Q: What does r2SCAN meta-GGA give for an AcPt4Hg(1 1 0) slab (space group F-43m)?
A: The vacuum work function is 4.16 eV.

Task: estimate the r2SCAN meta-GGA result for NaSb (space group P2_1/c).
Answer: bulk modulus B0 22 GPa

Task: estimate the r2SCAN meta-GGA result for a MgVO3(1 1 0) slab (space group Cmcm).
Answer: surface formation energy 0.99 J/m²

Task: estimate the r²SCAN+U result for columbite-type NiV2O6 (space group Pbcn).
Answer: bulk modulus B0 168 GPa